Within hybrid DFT (HSE06), Vac(Zn)× (site 3 of 4) in monoclinic CaMg₃Zn₈ (Cm, #8) (36-atom supercell) is found to have a density of states within about 0.4 eV of the Fermi level of 0.261 states/eV per atom.

Within hybrid DFT (HSE06), triclinic Mg₉AlPd₄Cu₂ (P1, #1) (small pair separation) is found to have a density of states within about 0.4 eV of the Fermi level of 0.283 states/eV per atom.